Calculated properties

Compound, Symmetry, Theory, Remark, Surface energy [J/m2]
(110)-oriented Zn₂AgTlAs₂Se₄S₂ surface, "I222, No. 23", r2SCAN, may be polar, 0.4